Compound; Case; Functional; Remark; Average energy of the spin-majority V d-derived level within the conduction band, referenced to the valence-band maximum [eV]; Bottom edge of the V d level (majority spin) in the CB relative to the VBM [eV]; Majority-spin V d band top in the conduction band, referenced to the valence band maximum [eV]; Filling of the majority-spin V d level in the conduction band [%]; V weight of the majority-spin V d level in the conduction band [%]
HfS2 (P-3m1) with V on 2.08% of the Hf sites (3.1×10²⁰ cm⁻³); bulk layered crystal, periodic array of neutral dopants, at the undoped r2SCAN+rVV10 lattice, no spin-orbit coupling; TASK on r²SCAN+rVV10 geometries; not checked against measurements; 2.31; 2.29; 2.32; 0.0; 37